First-principles data

Compound & Space group & Theory & Remark & Result \\
\hline
tetragonal Ca-Ag-Al compound CaAgAl₆ & P4/mmm & r2SCAN & - & lightness in the CIE L*a*b* color space 83; CIELAB red-green coordinate a* 0.00; color parameter b* -3; CIE 1976 a,b chroma 3 \\
Y4Nb2Zn3C3 & C2/c & r2SCAN & - & average partial charge on yttrium by Bader partitioning 1.66 e; average partial charge on niobium by Bader partitioning 1.28 e; average partial charge on zinc by Bader partitioning -1.04 e; average partial charge on carbon by Bader partitioning -2.03 e \\
Mg2Rh3In2 & R-3m & r2SCAN & - & formation enthalpy -0.46 eV atom⁻¹ \\
tetragonal rubidium lead niobium oxide (RbPb₂Nb₃O₁₀) & P4/mmm & r2SCAN & - & volume 14.9 Å³/atom \\
Ta5Co & C2/m & r2SCAN & - & Ta 5d electron count per atom (filled states) 4.0; DOS-weighted average of E − EF over occupied Ta 5d states -2.02 eV; Co 3d electron count per atom (filled states) 7.7; DOS-weighted average of E − EF over occupied Co 3d states -2.43 eV \\
monoclinic ReSbO₂F₈ & P2₁/c & r2SCAN+rVV10 & - & effective hole mass parallel to b 5.6 m_0; effective hole mass along a direction 4° from the a axis 19 m_0 \\
BaAgSeI & R-3m & r2SCAN + spin-orbit coupling & - & spin-orbit-induced spin splitting in the valence band 0.00 meV; spin-splitting coefficient αVB 0.00 eV Å; magnitude of the conduction-band spin splitting 0.00 meV; conduction-band spin-splitting constant α 0.00 eV Å \\
monoclinic Ca-Ir-Au compound Ca₄IrAu & C2/c & r2SCAN & metallic, and in good metals electrons carry most of the heat & B/G 3.00; vl 3.15 km s⁻¹; transverse sound velocity 1.51 km s⁻¹; average elastic wave velocity vm 1.70 km s⁻¹; Debye characteristic temperature 167 K; minimum lattice thermal conductivity κ_min 0.37 W/(m K) \\
Cs2NpO4 & I4/mmm & r2SCAN & - & magnetic moment per atom 0.00 μB/atom \\
La5CTe4 & I4 & r2SCAN+rVV10 & - & worst-axis ρ0λ 25.0 ×10⁻¹⁶ Ω m² \\
tetragonal Hf₃GeO₈ & I4̄2m & r2SCAN & - & ab-plane effective electron mass 1.2 m_0; me* along c 2.6 m_0 \\
A-site-ordered perovskite YCu₃Mn₄O₁₂ & - & r2SCAN & - & mean local plus induced spin moment per Mn atom 2.49 Bohr magnetons \\
K2CuBr3 & Pnma & HSE06 & - & calculated bandgap 3.73 eV \\
monoclinic Ti-Ni-Pt compound Ti₃Ni₂Pt & P2/m & r2SCAN & - & fractional change in magnetic moment per fractional change in volume 1.90; inverse volume compressibility 177 GPa \\
orthorhombic YbCmSe₃ & Cmcm & r2SCAN+rVV10 & - & ħω_p 1.19 eV; root mean square (RMS) electron velocity on the Fermi surface 1.39 ×10⁵ m/s; electrical resistivity times electron MFP 76.1 ×10⁻¹⁶ Ω m²; smallest intraband plasma frequency 0.96 eV; largest principal value of ωp 1.32 eV; product of bulk resistivity and mean free path (ρ0λ) along the optimal axis 54.3 ×10⁻¹⁶ Ω m² \\
tetragonal lanthanum platinum indium silicide (La₂Pt₃InSi₄) & P4̄m2 & r2SCAN & - & small-sphere absorption in water over the 400–700 nm range 14 μm²/μm³; small-sphere absorption in water over the 700–1350 nm range 7.7 μm²/μm³ \\
monoclinic NiFe₂(PO₄)₂ & P2₁ & r2SCAN+U & - & Ni 3d electron count per atom (filled states) 8.2; occupied Ni 3d band center relative to the valence band maximum -3.87 eV; Fe 3d electron count per atom (filled states) 6.2; occupied Fe 3d band center relative to the valence band maximum -3.29 eV; P 3p electron count per atom (filled states) 1.0; occupied P 3p band center relative to the valence band maximum -6.94 eV \\
tetragonal La₂Nb₂O₅S₂ & I4/mmm & r2SCAN & - & formation enthalpy -2.88 eV atom⁻¹ \\
monoclinic rubidium thallium iron chloride (RbTlFeCl₅) & C2/c & r2SCAN+U+rVV10 & - & magnitude of the spin contribution to the iron magnetic moment in the presence of SOC 3.88 Bohr magnetons \\
orthorhombic copper mercury fluoride (Cu₄HgF₁₂) & Immm & r2SCAN & - & magnitude of the spin contribution to the copper magnetic moment in the presence of SOC 0.95 Bohr magnetons \\
monoclinic tantalum iridium tin germanide (Ta₂Ir₂SnGe) & Pm & r2SCAN shifted to the HSE06 gap & - & refractive index n (λ → ∞) 3.92; high-frequency dielectric constant ε∞ 15.4; refractive index at a wavelength of 589 nm 4.68; static electronic birefringence 0.004; birefringence value (Δn) at λ = 589 nm 0.024; energy at which direct absorption first reaches 1 per micrometre 2.29 eV \\
hexagonal lanthanum rhodium silicide (LaRh₆Si₄) & P6̄m2 & r2SCAN & metallic, and in good metals electrons carry most of the heat & electronic thermal conductivity from the Wiedemann–Franz law at 300 K 34 W/(m K); B/G 2.20; vl 6.17 km s⁻¹; transverse sound velocity 3.28 km s⁻¹; average elastic wave velocity vm 3.67 km s⁻¹; Debye characteristic temperature 445 K; minimum lattice thermal conductivity κ_min 1.2 W/(m K) \\
monoclinic Ba-In-Sn compound Ba₄InSn & C2/c & r2SCAN & - & formation enthalpy -0.52 eV atom⁻¹ \\
tetragonal Ti-Mn-Co compound TiMn₂Co₅ & I4/mmm & r2SCAN & - & B0 147 GPa \\